First-principles data

1. reaction cyclo[C(CH3)(SiH3)CHCHCHCH]* → (MeCp)* + SiH3* on Sc/Si-terminated ScSi(010) (axes c < a < b): optB88-vdW//rev-vdW-DF2 (remark: not checked against measurements; the program warned about an electronic state) reaction energy (each species adsorbed separately) -1.25 eV
2. the aqueous cleavage of the Si-N bond of Si(NH2)(OH)2-N(SiH3)2 (a cluster model of silicon nitride) by acid hydrolysis with H3O⁺, 3 further explicit waters, etchant at 1 mol/L, associative path: ωB97M-V/C-PCM//B3LYP-D4 (remark: this method missed its lab check) Gibbs energy of the fourth transition state relative to the separated reactants (Si-N breaks, 25 °C) -9.4 kJ/mol, Gibbs energy of the product complex relative to the separated reactants (25 °C) -27.2 kJ/mol
3. AlMe2Cl adsorbed on GaN(0001), with three F for every four top Ga atoms, coverage 0.95 per nm², intact: RPBE-D3//r2SCAN+rVV10 (remark: not checked against measurements; the slab has an unscreened polarization field; at best metastable, as a reacted form is lower in r2SCAN+rVV10; a bond of the surface opens) adsorption energy (against half a free [AlMe2Cl]2 molecule) -2.17 eV
4. polar dissociation of an isolated TaCl2Br molecule to TaCl2⁺ and Br⁻ by electron impact: r2SCAN-D4//ωB97X-D3(BJ) (remark: not checked against measurements; a ground state's spin is unsure) thermochemical threshold energy at 0 K 8.52 eV